Relaxed structures from a DFT study of an O vacancy holding one H in amorphous InGaZnO4 (cooled at 270 K/ps)

They can include metastable forms and reference structures, such as a clean host or a free molecule. Learned potentials proposed many of the starting structures, and made any amorphous part.

A periodic cell (Ga24HIn24O95Zn24, net moment 1 μB), relaxed in r2SCAN:
168
Lattice="12.8664 0 0 0 12.8664 0 0 0 12.8664" pbc="T T T"
In 7.41 0.454 0.099
O 7.913 4.035 0.135
O 3.882 6.988 0.167
O 6.69 7.092 0.575
O 9.717 6.801 0.673
Zn 9.669 10.83 0.652
O 5.193 0.849 0.81
Ga 3.28 8.733 0.836
Zn 3.832 12.304 0.795
O 11.736 4.48 0.876
Zn 10.732 0.797 1.047
Zn 8.176 8.237 1.18
O 4.07 10.453 1.177
Ga 0.293 3.383 1.271
O 8.084 11.733 1.282
O 12.565 1.541 1.408
In 0.168 10.11 1.392
In 3.629 2.53 1.546
O 2.145 4.175 1.495
O 2.347 0.842 1.652
O 5.087 4.478 1.705
Ga 10.676 5.689 1.812
O 1.659 8.753 1.794
Zn 8.188 3.301 1.95
O 7.566 1.525 1.97
Zn 5.374 6.519 2.022
O 11.01 10.05 2.065
O 9.26 4.758 2.531
O 4.191 8.079 2.532
Zn 5.832 0.845 2.667
O 10.316 0.29 2.88
Zn 8.35 12.673 2.864
O 8.331 8.79 3.012
O 11.304 6.921 3.068
In 4.687 10.204 3.139
O 0.438 11.586 3.059
In 0.855 0.859 3.175
Ga 1.987 4.662 3.315
Zn 11.373 11.594 3.324
O 4.562 2.2 3.379
O 0.676 3.285 3.378
O 1.212 6.262 3.425
O 6.791 6.514 3.482
In 10.305 8.749 3.625
Zn 5.289 4.085 3.7
In 2.32 8.045 3.701
O 5.402 12.121 3.677
O 7.187 3.7 3.919
Ga 8.154 5.325 3.9
O 3.513 4.731 4.341
Ga 7.107 8.16 4.297
Ga 12.522 6.71 4.464
O 3.012 9.985 4.466
O 8.114 0.377 4.665
O 5.768 9.354 4.7
Zn 1.544 11.173 4.697
O 2.17 0.299 4.844
O 12.374 1.197 4.801
In 10.208 1.26 4.765
O 10.654 3.248 4.789
O 10.652 10.604 4.799
Zn 3.832 1.27 4.912
O 0.523 8.334 4.897
Ga 12.522 3.295 5.017
Zn 7.217 2.144 5.055
O 9.431 5.669 5.169
O 12.527 5.168 5.53
O 10.858 8.084 5.588
In 6.219 12.07 5.609
O 3.228 7.439 5.676
O 5.605 1.256 5.86
O 5.683 5.381 5.884
Ga 3.903 5.755 5.905
O 7.98 7.95 5.862
Zn 9.369 11.499 6.055
O 0.999 2.816 6.334
Ga 9.681 4.12 6.258
In 4.196 9.312 6.258
Ga 11.599 9.758 6.268
O 0.288 11.331 6.285
O 7.644 10.906 6.402
In 0.758 0.651 6.481
O 8.481 2.68 6.46
Ga 9.526 7.079 6.55
Ga 2.796 3.13 6.593
O 10.086 0.385 6.664
Zn 1.366 7.984 6.652
O 4.608 11.335 6.812
O 3.063 4.813 7.281
Ga 6.74 5.124 7.307
O 11.12 3.687 7.4
O 8.577 5.282 7.435
Ga 12.334 5.162 7.457
In 7.502 9.21 7.533
O 10.516 10.71 7.481
H 3.63 2.144 7.644
O 12.724 9.128 7.613
O 2.457 9.457 7.573
Ga 8.902 1.407 7.739
O 0.769 6.496 7.732
O 5.548 8.598 7.724
O 10.933 6.376 7.841
In 5.615 1.698 7.938
Ga 1.028 10.669 7.944
O 2.027 12.415 8.058
O 7.382 0.537 8.185
O 9.084 8.039 8.232
Zn 11.176 12.542 8.184
O 12.566 1.152 8.297
O 6.191 3.608 8.271
Ga 3.79 11.764 8.419
O 6.521 6.058 8.906
Ga 11.62 2.797 8.974
O 4.901 0.186 9.141
O 10.031 1.653 9.145
In 2.093 5.635 9.078
Ga 5.382 7.452 9.139
In 12.063 7.726 9.056
O 0.112 4.277 9.172
O 3.605 7.102 9.206
Zn 9.75 10.167 9.196
In 9.21 6.139 9.354
Zn 1.264 0.76 9.527
O 7.781 10.305 9.475
Zn 6.957 12.094 9.598
In 2.663 8.877 9.698
O 0.93 10.565 9.839
O 3.715 10.649 9.878
O 10.674 11.861 9.936
O 2.73 1.905 10.011
Ga 6.57 4.301 9.986
O 1.01 7.59 10.133
O 11.031 9.172 10.243
O 8.411 4.409 10.267
O 11.168 6.34 10.643
O 5.761 8.289 10.774
O 6.133 2.666 10.922
O 11.153 3.103 10.872
O 2.537 4.917 10.941
O 12.853 0.419 10.977
In 10.739 0.775 11.029
O 8.51 7.192 11.04
Zn 7.631 8.995 10.969
In 4.645 1.054 11.11
In 12.164 10.9 11.183
Ga 2.402 3.153 11.255
O 6.427 12.679 11.33
In 12.375 4.76 11.443
O 5.717 5.332 11.371
Zn 2.388 11.049 11.361
Zn 9.175 3.231 11.551
In 10.413 7.962 11.896
Ga 5.451 7.017 12.041
Ga 0.858 7.909 11.965
O 2.418 9.017 11.98
O 3.019 12.797 11.953
O 0.864 2.976 12.31
O 3.86 2.823 12.388
O 9.355 1.474 12.489
Zn 8.166 5.904 12.505
O 12.299 8.956 12.532
O 0.688 6.203 12.584
O 8.848 9.353 12.566
In 1.048 0.624 12.749
In 5.815 3.762 12.72
O 0.85 11.353 12.736
O 10.956 12.069 12.721
Zn 2.511 5.598 12.84

A periodic cell (Ga24HIn24O95Zn24, net moment 1 μB), relaxed in HSE06:
168
Lattice="12.8664 0 0 0 12.8664 0 0 0 12.8664" pbc="T T T"
In 7.418 0.447 0.103
O 7.899 4.019 0.126
O 3.88 6.994 0.159
O 6.691 7.098 0.579
O 9.718 6.781 0.666
Zn 9.683 10.82 0.656
O 5.185 0.841 0.817
Ga 3.27 8.725 0.837
Zn 3.864 12.274 0.768
O 11.754 4.494 0.889
Zn 10.754 0.786 1.041
Ga 0.308 3.387 1.243
Zn 8.196 8.216 1.194
O 4.081 10.429 1.183
O 8.108 11.745 1.273
O 12.588 1.551 1.387
In 0.171 10.109 1.388
In 3.634 2.493 1.527
O 2.155 4.14 1.487
O 2.336 0.838 1.641
O 5.099 4.466 1.687
Ga 10.666 5.678 1.817
O 1.658 8.765 1.803
Zn 8.162 3.302 1.944
O 7.557 1.513 1.962
Zn 5.384 6.517 2.026
O 11.035 10.035 2.089
O 9.258 4.742 2.541
O 4.173 8.064 2.532
Zn 5.821 0.822 2.666
O 10.348 0.296 2.88
Zn 8.382 12.693 2.856
O 8.355 8.76 3.033
O 0.45 11.6 3.046
O 11.293 6.9 3.086
In 4.677 10.176 3.143
In 0.861 0.869 3.169
Ga 2.011 4.635 3.298
Zn 11.393 11.587 3.338
O 4.553 2.183 3.361
O 0.694 3.276 3.39
O 1.241 6.237 3.381
O 6.8 6.505 3.486
In 10.323 8.748 3.645
Zn 5.29 4.06 3.672
In 2.319 8.034 3.699
O 5.459 12.067 3.653
O 7.185 3.684 3.925
Ga 8.151 5.308 3.906
O 3.53 4.741 4.318
Ga 7.111 8.147 4.306
Ga 12.566 6.652 4.412
O 3.006 9.972 4.463
O 8.158 0.386 4.665
O 5.753 9.324 4.692
Zn 1.559 11.197 4.69
O 2.171 0.317 4.837
O 12.389 1.195 4.794
In 10.237 1.258 4.76
O 10.671 3.236 4.829
O 10.636 10.631 4.81
Zn 3.815 1.341 4.939
O 0.517 8.27 4.876
Ga 12.542 3.29 5.024
Zn 7.242 2.129 5.075
O 9.409 5.66 5.188
O 12.544 5.16 5.533
O 10.794 8.135 5.614
In 6.178 12.043 5.599
O 3.229 7.432 5.665
O 5.614 1.231 5.873
O 5.681 5.39 5.899
Ga 3.905 5.747 5.889
O 7.943 7.941 5.888
Zn 9.332 11.541 6.051
O 1.005 2.801 6.343
Ga 9.681 4.128 6.277
In 4.188 9.289 6.259
Ga 11.529 9.778 6.299
O 0.292 11.354 6.287
O 7.613 10.922 6.416
In 0.762 0.649 6.475
O 8.47 2.707 6.493
Ga 2.791 3.131 6.645
Ga 9.498 7.087 6.562
Zn 1.334 7.988 6.64
O 10.084 0.414 6.662
O 4.587 11.31 6.802
O 3.054 4.829 7.275
Ga 6.733 5.129 7.317
O 11.11 3.717 7.429
Ga 12.325 5.182 7.466
O 8.568 5.302 7.453
In 7.494 9.223 7.54
O 10.471 10.748 7.493
O 12.692 9.15 7.603
O 2.434 9.448 7.559
Ga 8.914 1.429 7.749
H 3.606 2.143 7.694
O 0.762 6.504 7.743
O 5.545 8.614 7.736
O 10.928 6.4 7.847
In 5.647 1.695 7.938
Ga 1.022 10.674 7.93
O 2.03 12.414 8.053
O 7.407 0.566 8.232
O 9.058 8.042 8.241
Zn 11.162 12.575 8.194
O 12.579 1.163 8.293
O 6.176 3.608 8.268
Ga 3.787 11.768 8.408
O 6.476 6.051 8.909
Ga 11.635 2.805 8.977
O 4.898 0.195 9.12
O 10.062 1.639 9.146
In 2.097 5.655 9.071
Ga 5.37 7.465 9.144
In 12.053 7.744 9.053
O 0.117 4.288 9.177
O 3.592 7.128 9.209
Zn 9.749 10.189 9.216
In 9.211 6.145 9.357
Zn 1.265 0.755 9.524
O 7.782 10.312 9.489
Zn 6.967 12.103 9.619
In 2.64 8.889 9.68
O 0.916 10.58 9.828
O 3.698 10.644 9.856
O 2.735 1.892 10.026
Ga 6.559 4.311 9.981
O 10.703 11.869 9.951
O 0.993 7.62 10.12
O 8.398 4.419 10.264
O 11.026 9.171 10.251
O 11.168 6.346 10.641
O 5.767 8.284 10.778
O 6.101 2.683 10.912
O 11.149 3.114 10.864
O 2.588 4.91 10.903
O 12.864 0.45 10.996
In 10.76 0.777 11.034
O 8.519 7.189 11.039
Zn 7.635 8.99 10.977
In 4.633 1.061 11.091
Ga 2.404 3.159 11.244
In 12.163 10.889 11.185
O 6.417 12.714 11.34
In 12.369 4.762 11.428
O 5.739 5.344 11.386
Zn 2.383 11.039 11.351
Zn 9.167 3.223 11.535
In 10.411 7.95 11.896
O 3.027 12.782 11.949
Ga 5.453 7.024 12.049
Ga 0.85 7.913 11.951
O 2.409 9.013 11.979
O 0.857 3.025 12.279
O 3.855 2.816 12.386
O 9.362 1.457 12.469
Zn 8.151 5.897 12.498
O 0.706 6.195 12.533
O 12.294 8.947 12.534
O 8.866 9.337 12.579
In 5.804 3.765 12.705
O 0.839 11.343 12.728
O 10.97 12.059 12.72
In 1.061 0.601 12.754
Zn 2.522 5.591 12.807

A periodic cell (Ga24HIn24O95Zn24, charge -1), relaxed in r2SCAN:
168
Lattice="12.8664 0 0 0 12.8664 0 0 0 12.8664" pbc="T T T"
Zn 2.535 5.596 0.012
In 7.402 0.445 0.061
O 8.027 4.048 0.159
O 3.909 6.979 0.201
O 6.71 7.057 0.606
O 9.761 6.825 0.698
Zn 9.674 10.825 0.661
O 5.256 0.826 0.82
Zn 3.841 12.349 0.768
O 11.766 4.492 0.864
Ga 3.323 8.765 0.88
Zn 10.749 0.784 1.036
Zn 8.184 8.228 1.19
O 4.069 10.524 1.24
Ga 0.33 3.423 1.325
O 8.079 11.74 1.279
O 12.577 1.554 1.383
In 0.209 10.122 1.399
In 3.679 2.563 1.535
O 2.376 0.875 1.647
O 2.189 4.176 1.565
O 5.147 4.423 1.673
Ga 10.724 5.701 1.821
O 1.678 8.742 1.815
O 7.601 1.546 1.929
Zn 8.26 3.309 1.986
Zn 5.327 6.51 2.102
O 11.04 10.053 2.058
O 4.217 8.15 2.526
O 9.318 4.779 2.565
Zn 5.895 0.881 2.686
O 10.308 0.274 2.866
Zn 8.337 12.694 2.866
O 8.374 8.791 3.017
O 0.461 11.609 3.045
O 11.365 6.923 3.082
In 0.865 0.896 3.168
In 4.7 10.316 3.213
O 0.608 3.305 3.345
Zn 11.397 11.605 3.319
O 4.574 2.225 3.391
Ga 2.13 4.614 3.447
O 1.272 6.201 3.544
O 6.83 6.513 3.49
In 10.353 8.744 3.624
Zn 5.356 4.1 3.687
In 2.379 8.021 3.724
O 7.25 3.699 3.915
Ga 8.193 5.339 3.929
O 5.316 12.268 3.872
O 3.833 5.307 3.971
Ga 7.134 8.175 4.294
Ga 12.568 6.697 4.498
O 3.013 10.026 4.495
O 8.09 0.462 4.653
Zn 4.02 0.814 4.7
O 5.727 9.272 4.67
Zn 1.528 11.19 4.7
O 2.17 0.326 4.841
In 10.183 1.241 4.763
O 12.36 1.165 4.774
O 10.614 3.224 4.824
H 2.659 3.462 4.791
O 10.74 10.579 4.796
O 0.555 8.335 4.924
Ga 12.475 3.305 4.993
Zn 7.138 2.219 5.148
O 9.458 5.638 5.22
O 12.49 5.161 5.562
O 10.876 8.068 5.603
O 3.269 7.524 5.722
Ga 3.989 5.837 5.796
O 5.54 1.35 5.918
O 5.701 5.232 5.924
O 7.978 7.875 5.862
In 6.422 12.293 6.017
O 7.691 10.707 6.081
Zn 9.407 11.433 6.052
Ga 9.648 4.079 6.313
In 4.247 9.375 6.281
Ga 11.649 9.723 6.274
O 0.312 11.355 6.313
O 0.816 2.825 6.41
In 0.739 0.671 6.483
O 8.459 2.635 6.517
Ga 2.609 3.264 6.458
O 10.103 0.33 6.636
Ga 9.543 7.06 6.556
Zn 1.426 7.992 6.68
O 4.696 11.366 6.888
O 2.964 4.972 7.12
Ga 6.711 4.984 7.379
O 11.079 3.682 7.453
Ga 12.325 5.133 7.484
O 8.541 5.204 7.473
In 7.539 9.206 7.489
O 10.527 10.656 7.48
O 12.77 9.143 7.638
O 2.504 9.496 7.606
Ga 8.829 1.288 7.723
In 4.59 2.122 7.735
O 5.589 8.601 7.743
O 0.73 6.521 7.759
O 7.472 0.105 7.901
O 10.921 6.356 7.868
Ga 1.071 10.694 7.963
O 2.048 12.456 8.071
O 9.079 8.005 8.233
Zn 11.166 12.505 8.171
O 12.531 1.128 8.323
O 6.076 3.481 8.351
Ga 3.837 11.863 8.453
O 6.506 5.993 8.93
O 4.853 0.454 8.992
Ga 11.579 2.754 8.974
O 9.951 1.585 9.14
In 2.118 5.677 9.055
Ga 5.423 7.429 9.139
In 12.106 7.702 9.063
O 0.12 4.269 9.181
O 3.633 7.134 9.206
Zn 9.775 10.118 9.201
In 9.21 6.103 9.352
Zn 1.273 0.82 9.52
O 7.813 10.26 9.456
Zn 7.035 12.108 9.546
In 2.739 8.928 9.721
O 2.749 2.023 9.898
O 0.984 10.588 9.862
O 3.777 10.734 9.904
O 10.719 11.819 9.936
Ga 6.582 4.216 10.017
O 1.07 7.633 10.14
O 11.069 9.144 10.246
O 8.423 4.362 10.25
O 11.21 6.321 10.662
O 5.791 8.239 10.794
O 11.162 3.053 10.855
O 2.572 4.957 10.925
O 0.018 0.444 10.979
In 10.751 0.742 11.014
In 4.713 1.082 11.04
O 8.55 7.163 11.05
Zn 7.656 8.96 10.958
O 6.283 2.597 11.053
Ga 2.45 3.191 11.242
In 12.204 10.883 11.194
O 6.44 12.629 11.257
In 12.413 4.731 11.435
O 5.743 5.275 11.395
Zn 2.417 11.098 11.371
Zn 9.185 3.201 11.55
O 3.05 0.006 11.909
In 10.453 7.949 11.903
Ga 0.922 7.918 11.974
O 2.482 9.047 12.007
Ga 5.475 6.963 12.069
O 0.913 3.027 12.318
O 3.901 2.805 12.353
O 9.363 1.43 12.47
Zn 8.21 5.911 12.54
O 12.353 8.969 12.528
O 0.727 6.212 12.587
O 8.868 9.34 12.566
O 0.896 11.383 12.748
O 10.979 12.047 12.715
In 1.069 0.666 12.751
In 5.921 3.73 12.768

A periodic cell (Ga24HIn24O95Zn24, charge -1), relaxed in HSE06:
168
Lattice="12.8664 0 0 0 12.8664 0 0 0 12.8664" pbc="T T T"
In 7.406 0.431 0.067
O 8.001 4.034 0.148
O 3.907 6.991 0.195
O 6.711 7.065 0.607
O 9.764 6.808 0.691
Zn 9.684 10.816 0.666
O 5.261 0.816 0.811
Zn 3.862 12.332 0.755
O 11.779 4.503 0.878
Ga 3.313 8.763 0.887
Zn 10.768 0.773 1.034
Zn 8.204 8.21 1.202
Ga 0.339 3.425 1.314
O 4.082 10.508 1.253
O 8.095 11.744 1.276
O 12.597 1.558 1.373
In 0.209 10.123 1.394
In 3.676 2.545 1.521
O 2.37 0.874 1.64
O 2.195 4.154 1.561
O 5.149 4.412 1.657
Ga 10.714 5.691 1.827
O 1.674 8.761 1.827
O 7.599 1.529 1.928
Zn 8.228 3.313 1.975
Zn 5.337 6.516 2.103
O 11.061 10.039 2.079
O 4.196 8.137 2.531
O 9.31 4.769 2.567
Zn 5.885 0.867 2.674
O 10.336 0.278 2.873
Zn 8.371 12.712 2.861
O 8.398 8.767 3.036
O 0.469 11.619 3.034
O 11.353 6.905 3.099
In 0.871 0.9 3.165
In 4.686 10.306 3.225
Zn 11.414 11.595 3.334
O 4.564 2.21 3.368
O 0.621 3.3 3.352
Ga 2.14 4.598 3.432
O 1.292 6.188 3.508
O 6.838 6.513 3.489
In 10.368 8.739 3.642
Zn 5.347 4.075 3.666
In 2.376 8.017 3.726
O 7.241 3.691 3.913
Ga 8.186 5.327 3.929
O 5.317 12.252 3.867
O 3.829 5.276 3.982
Ga 7.137 8.169 4.302
Ga 12.6 6.653 4.462
O 3.007 10.017 4.499
O 8.122 0.458 4.661
Zn 4.027 0.803 4.689
O 5.723 9.264 4.66
Zn 1.532 11.203 4.698
O 2.17 0.331 4.834
In 10.21 1.239 4.764
O 12.376 1.162 4.77
H 2.679 3.436 4.801
O 10.732 10.588 4.808
O 10.633 3.213 4.851
O 0.552 8.283 4.912
Ga 12.494 3.299 5.003
Zn 7.17 2.205 5.15
O 9.436 5.627 5.229
O 12.509 5.154 5.568
O 10.824 8.1 5.623
O 3.275 7.52 5.713
Ga 3.989 5.832 5.793
O 5.554 1.337 5.908
O 5.704 5.256 5.933
O 7.948 7.866 5.881
In 6.411 12.288 6.036
O 7.677 10.715 6.117
Zn 9.389 11.454 6.052
Ga 9.653 4.085 6.325
In 4.246 9.366 6.281
Ga 11.591 9.726 6.304
O 0.316 11.374 6.319
O 0.832 2.807 6.41
In 0.746 0.668 6.481
O 8.458 2.656 6.536
Ga 2.62 3.261 6.468
O 10.098 0.347 6.634
Ga 9.518 7.056 6.565
Zn 1.41 7.993 6.672
O 4.685 11.357 6.885
O 2.966 4.972 7.121
Ga 6.714 5.004 7.379
O 11.078 3.704 7.47
Ga 12.323 5.148 7.496
O 8.544 5.229 7.484
In 7.535 9.201 7.499
O 10.501 10.682 7.494
O 12.75 9.152 7.63
O 2.488 9.492 7.595
Ga 8.828 1.299 7.722
In 4.625 2.125 7.719
O 0.735 6.524 7.774
O 5.586 8.617 7.753
O 7.47 0.121 7.908
O 10.926 6.374 7.877
Ga 1.064 10.697 7.952
O 2.045 12.455 8.067
O 9.063 8.001 8.237
Zn 11.152 12.535 8.183
O 12.537 1.139 8.32
O 6.088 3.493 8.335
Ga 3.826 11.867 8.444
O 6.472 5.996 8.928
O 4.834 0.461 8.981
Ga 11.587 2.761 8.974
In 2.135 5.685 9.044
O 9.964 1.571 9.135
Ga 5.412 7.444 9.144
In 12.105 7.712 9.064
O 0.115 4.274 9.187
O 3.623 7.157 9.212
Zn 9.781 10.134 9.218
In 9.221 6.108 9.357
Zn 1.269 0.82 9.52
O 7.82 10.26 9.467
Zn 7.051 12.105 9.554
In 2.717 8.938 9.707
O 2.745 2.009 9.924
O 0.966 10.603 9.852
O 3.757 10.728 9.884
Ga 6.572 4.235 10.005
O 10.74 11.828 9.952
O 1.058 7.663 10.134
O 8.413 4.379 10.25
O 11.067 9.139 10.253
O 11.214 6.323 10.665
O 11.154 3.058 10.847
O 5.798 8.24 10.797
O 2.603 4.951 10.895
O 0.022 0.474 11
In 10.766 0.747 11.018
In 4.701 1.091 11.023
O 6.236 2.627 11.029
O 8.563 7.162 11.048
Zn 7.661 8.956 10.967
Ga 2.442 3.195 11.239
In 12.201 10.874 11.198
O 6.448 12.673 11.252
In 12.407 4.731 11.425
O 5.757 5.297 11.399
Zn 2.409 11.091 11.363
Zn 9.171 3.192 11.536
In 10.453 7.938 11.903
O 3.057 12.858 11.911
Ga 0.915 7.925 11.965
O 2.471 9.048 12.011
Ga 5.475 6.978 12.075
O 0.903 3.067 12.304
O 3.889 2.802 12.357
O 9.366 1.415 12.453
Zn 8.197 5.905 12.533
O 0.737 6.211 12.549
O 12.347 8.967 12.53
O 8.885 9.325 12.577
In 5.898 3.742 12.744
O 0.882 11.378 12.743
O 10.987 12.039 12.716
In 1.08 0.648 12.756
Zn 2.54 5.598 12.85
